Calculated properties

Task: estimate the GGA-PBEsol result for the MoHfSb₄ (010) surface (Cm, No. 8) (thickness t = 9.0 Å).
Answer: E_surf 1.4 J/m2

Q: What does GGA-PBEsol give for the (001) surface of Pt2Au2Cu3 (P-1) (12.3 Å film)?
A: The E_surf is 1.8 J/m2.